Simulation summary

When ZnInGaO4 (R3m, rhombohedral) (ordered configuration, O site with Ga_3Zn_1 coordination) is calculated with DFT (r2SCAN), the d(O–Ga) for the 3 closest Ga atoms is 1.92 Å, the k_stretch(O–Ga) for the 3 nearest Ga atoms is 7.7 eV/Å², the shortest O–Zn interatomic distance is 2.52 Å and the O–Zn stretching force constant for the nearest Zn atom is -0.7 eV/Å². When a Xe atom (no bond to the surface) of reacted XeF2 (split into Xe (with no bond to the surface), F (on Si) and CH3F (with CH3 from the slab, with no bond to the surface)) on α-cristobalite SiO2(101) surface with 2.4 OSi(CH3)3 and 2.4 OH groups per nm² (surface concentration Γ = 0.61 nm⁻²) is calculated with r2SCAN on r2SCAN+rVV10 geometries (remark: one of several forms of this termination; other products may be lower), the Xe Bader charge (ground state) is 0.03 e, the Xe Bader charge (core-hole state, incl. hole charge) is 0.94 e and the core-hole-induced increase in the adsorbate's Bader electron count (overestimates CT) is 0.08.